Simulation summary

- GaAl2PAs2 [P3m1], at 4.5 GPa: GGA-PBEsol (remark: without LO-TO splitting) ω_max(Γ) 441 cm^-1
- CdZnTe2 [P3m1]: GGA-PBE heat of formation -0.4 eV/atom
- Rb2CaHfSe4 [C2/m], +3.6% uniaxial strain along [100]: GGA-PBE mean atomic volume 30 Å³/atom
- ordered K0.5Na0.5I [R-3m, rhombohedral]: r²SCAN heat of formation -1.7 eV/atom